First-principles data

[r2SCAN+U] layered LiCoO2 [R-3m], at 600 K: κ_ph = 12 W/(m·K), κ_L (isotopically pure) = 12 W/(m·K), lattice thermal conductivity at a grain size of 100 nm = 10 W/(m·K), thermal diffusivity of the lattice = 2.6 mm²/s, C_V = 4.72 MJ/(m³ K), anharmonic phonon line width in % of frequency (heat-capacity-weighted average) = 4.1
[r2SCAN meta-GGA] SrSnTeO6 [P312], calculated at 600 K: phononic part of the thermal conductivity for heat flow along the crystallographic a axis = 4.8 W/(m·K), LTC along the b-axis = 4.8 W/(m·K), lattice thermal conductivity along [001] = 2.2 W/(m·K)